Calculated properties

Al3MgNb4O24Sr8 in P4/m, no. 83 was studied in r2SCAN, where its ΔE_f equals -3.20 eV/atom. Measurements on Ca3N2 (Ia-3) find a formation enthalpy of -439.6 kJ/mol (298 K). Ca3N2 in P-3m1, no. 164 was studied in r2SCAN, where its ΔE_f equals -0.87 eV/atom. a Pd12Ta(310) slab in Im-3, no. 204 was studied in r2SCAN, where its WF equals 4.93 eV. Sr2FeO3F in P4/nmm was studied in r2SCAN+U, where its largest site-resolved magnetic moment equals 3.78 μB, its spontaneous magnetization equals 0.00 T and its ferromagnetic stabilization energy relative to the lowest competing magnetic order equals -214 meV per magnetic atom. Within r2SCAN+rVV10, As4Ga2MgSi in I-42m, no. 121 is found to have a density of 4.46 g/cm^3, an E_compound − E_competing phases of 15 meV atom⁻¹ and a crystal binding energy relative to isolated atoms of 3.53 eV/atom. Be3Te4Zn in P3m1, no. 156 was studied in DD-r2SCANH with spin-orbit coupling, where its calculated band-gap energy equals 2.60 eV. Within a learned potential, on slabs that it relaxed and DFT didn't, In3P4Tl in P-43m, no. 215 is found to have an average surface energy of the equilibrium crystal shape from slabs relaxed with a machine-learned potential rather than DFT of 0.85 J/m^2, a Wulff area fraction of the main facet family from slabs relaxed with a machine-learning potential but not with DFT of 86 %, a Wulff shape flatness (MLIP-relaxed slabs, no DFT relaxation) of 1, an elongation of the Wulff polyhedron based on surface slabs relaxed by a machine-learned force field instead of DFT of 1 and a Wulff shape sphericity (MLIP-relaxed slabs, no DFT relaxation) of 0.93. O6WY2 in P212121, no. 19 was studied in r2SCAN, where its magnetic moment equals 0.00 μ_B/atom. Within r2SCAN, Al2Ba3KSi18Zn3 in P23, no. 195 is found to have a calculated band-gap energy of 0.00 eV. Within r2SCAN+rVV10, Po2V in C2/m, no. 12 is found to have a ΔE_f of -0.20 eV/atom. a Be3Cu(10-10) slab in P63/mmc, no. 194 was studied in r2SCAN, where its r2SCAN E_ad(OH) equals -0.76 eV, its meta-GGA (r2SCAN) adsorption energy for *Cl equals -1.11 eV and its difference in adsorption energy (Cl minus OH) at the r2SCAN level equals -0.34 eV. Within HSE06, MgO4Zn3 in P-4m2, no. 115 is found to have a ΔE_f of -1.82 eV/atom. a Fe2Mo3O12(01-12) slab in R-3, no. 148 (slab: large) was studied in the study of adsorption in HSE06+D4 (starting from r2SCAN's structures), where its HSE06+D4 adsorption energy of chlorine equals 1.92 eV, its HSE06+D4 adsorption energy of fluorine equals 2.65 eV and its HSE06-D4 adsorption energy of Cl relative to that of F equals -0.73 eV. Within r2SCAN, a La2N3Ti(010) slab in C2/c, no. 15 is found to have a WF of 2.26 eV. Within r2SCAN+U, Cu2O3Ti in Pccm, no. 49 is found to have a ΔE_f of -1.88 eV/atom. Within r2SCAN+rVV10, an OSeZr(001) slab in P4/nmm, no. 129 is found to have a surface energy of 0.20 J/m^2.